DFT results

the reaction Rh(cod)(Cp)* → Rh(Cp)* + cod* on Rh(211) precovered with 7.9 O per nm², 1.78 nm² cell, cod: 1,5-cyclooctadiene by RPBE//rev-vdW-DF2 (remark: the surface itself rearranges; the layer rearranges into a higher form than its reference, and a lower one may exist; an adsorbate's ring lies on the surface, and has nearly left its metal; DFT didn't follow the whole path; the reactant is unbound in this method, so this means little; the top lies below the separated reactants or products) => activation barrier from the adsorbed reactant -1.04 eV
the reaction CH3CH(CH3)OH* → CH3CH(CH2)OH* + H* on Ru(0001) precovered with 11.8 F per nm², 1.02 nm² cell by rev-vdW-DF2 (remark: this method missed its lab check on clean surfaces' barriers; the barrier may be too high, as the path starts above the reactants' lowest state) => activation barrier from the adsorbed reactant 1.44 eV, energy of the transition state less that on the clean surface, both relative to the gas 0.20 eV